Computed values

[transition-state theory on r2SCAN+rVV10] OH-terminated amorphous HfO2 (6.7 OH nm⁻²), reaction O-H* + SiCl4 → O-SiCl3* + HCl, supercell area 1.19 nm², p_gas = 10 Pa (remark: this method missed its lab check on sticking probabilities; a lower path may exist; an adduct forms first, over the path's highest saddle; one patch of a glass that a learned potential made; the saddle may be that of another motion): log10 of the net rate per site in s⁻¹, ignoring competing reactions (150 °C) = 1.2, log10 of the net rate per site in s⁻¹, ignoring competing reactions (250 °C) = 1.1, log10 of the net rate per site in s⁻¹, ignoring competing reactions (350 °C) = 1.0, log10 of the net rate per site in s⁻¹, ignoring competing reactions (450 °C) = 1.0